First-principles data

When BaAu₂GeS₄ [No. 23] is calculated with r2SCAN+rVV10, the average on-site IFC (Ba) is 47 N/m, the average on-site IFC (Au) is 119 N/m, the average on-site IFC (Ge) is 248 N/m and the average on-site IFC (S) is 142 N/m.
When Sr₂AlMoO₆ [No. 139] is calculated with r2SCAN+U, the average on-site IFC (Sr) is 108 N/m, the average on-site IFC (Al) is 275 N/m, the average on-site IFC (Mo) is 555 N/m and the average on-site IFC (O) is 203 N/m.
We ran r2SCAN meta-GGA on Cu₂O₃ [No. 43] and found that its average on-site IFC (Cu) is 363 N/m and its average on-site IFC (O) is 237 N/m.
When Zr₂FePtSb₂ [No. 122] is calculated with r2SCAN meta-GGA, the average on-site IFC (Zr) is 193 N/m, the average on-site IFC (Fe) is 172 N/m, the average on-site IFC (Pt) is 184 N/m and the average on-site IFC (Sb) is 181 N/m.
When Dy₃FeGaS₇ [No. 173] is calculated with r2SCAN meta-GGA, the average on-site IFC (Dy) is 116 N/m, the average on-site IFC (Fe) is 71 N/m, the average on-site IFC (Ga) is 201 N/m and the average on-site IFC (S) is 124 N/m.
When BaSn₂S₃ [No. 11] is calculated with r2SCAN+rVV10, the average on-site IFC (Ba) is 67 N/m, the average on-site IFC (Sn) is 101 N/m and the average on-site IFC (S) is 85 N/m.
We ran r2SCAN meta-GGA on K2(H6TeO6)(SeO4) [C2/c] and found that its average on-site IFC (K) is 30 N/m, its average on-site IFC (H) is 235 N/m, its average on-site IFC (Te) is 837 N/m, its average on-site IFC (Se) is 960 N/m and its average on-site IFC (O) is 337 N/m.
We ran r2SCAN+U on La₂Mo₂O₇ [No. 88] and found that its average on-site IFC (La) is 198 N/m, its average on-site IFC (Mo) is 373 N/m and its average on-site IFC (O) is 168 N/m.